Computed values

TS1 (aqueous Hf–O cleavage by HF2⁻, Hf(OH)3-OHf(OH)3 cluster model of HfO2), 3 further explicit waters, etchant at 1 mol/L, a path on which the metal first binds the new group; at this point: Hf-F forms
functional: B3LYP-D4/C-PCM
Hf–O(leaving group) distance: 1.956 Å
magnitude of the unstable-mode frequency: 109 cm-1
r(Hf–F, forming): 3.065 Å
forming bond–leaving group bond angle: 82 deg